Calculated properties

r²SCAN gives NaCu3Zr2O6 (P63/mcm) a volume of 14 Å³/atom.
HSE06 gives Ca5Zn7Mo6O30 (P1) a theoretical least direct gap of 2.96 eV and a theoretical band gap with spin-orbit coupling of 2.96 eV.
r²SCAN gives NiHf3S6 (R3) a density of 6.54 g/cm³, an energy above competing phases of 3 meV/atom and a cohesive energy of 5.77 eV/atom.
r2SCAN+rVV10 gives KAg2SbS4 (I-42m) a density of 4.26 g/cm³, an energy above competing phases of 8 meV/atom and a cohesive energy of 3.27 eV/atom.